Task: estimate the r²SCAN result for Br4 Co1 Cu1 in I-4.
Answer: volume per atom 29.9 Å³/atom

Task: estimate the r²SCAN result for Ag1 Dy1 Tl2 in I4/mmm.
Answer: volume per atom 23.9 Å³/atom